1. clean Si(001)-(2×1) surface, band of the Ge-B stretch of BH2 bonded to two Ge (mixed with the skeletal bend at GeH bonded to B, Ge and two Si; the higher in wavenumber of 2 such; one mode per cell) at the reacting site after the step BH3(g) → BH2* + H* (at the two atoms of one dimer (bare Ge and bare Ge)), 2.4 nm² cell: rev-vdW-DF2 (remark: the product may have lower forms) average length of the bonds undergoing the stretching vibration 1.994 Å
2. (0001) face of beta-Si₃N₄ carrying 6.0 NH₂ sites and 6.0 NH sites per nm², band of the symmetric N-H stretch of weakly hydrogen-bonded NH2 bonded to Si (7 modes per cell) at the reacting site before the step N-H* + MoCl5 → N-MoCl4* + HCl, 1.5 nm² cell: rev-vdW-DF2 average length of the bonds undergoing the stretching vibration 1.021 Å
3. amorphous SiO₂ slab bearing 4.1 OH per square nanometer of surface, band of the O-H stretch of hydrogen-bonded OH bonded to Si (the lower in wavenumber of 2 such; one mode per cell) at the reacting site after the step O-SiHCl2* + H2O → O-SiHCl(OH)* + HCl (earlier: SiHCl3 binds at O-H and loses Cl as HCl), 1.5 nm² cell: PBEsol (remark: one small patch, and a learned potential made the glass; the product may have lower forms) average length of the bonds undergoing the stretching vibration 1.020 Å